First-principles data

LAK on r2SCAN geometries predicts that a Ga atom (bonded to 4 O; 3.90 Å from the defect) at an O vacancy holding one H (charge -1; as H on metal; the missing O was bonded to 1 In and 2 Zn; nearest metals In at 1.7 Å, Zn at 1.8 Å, Zn at 1.9 Å, Zn at 2.5 Å and Zn at 3.2 Å) in low-density non-crystalline InGaZnO4 (mass density 5.24 g/cm³) (remark: such values missed their lab check; a learned potential made the glass; metals trap two of the electrons, and in HSE06 such forms are almost never as stable as charge +1; the sign means little, as η is near 1) has a gallium-71 quadrupolar coupling C_Q of 15.2 MHz.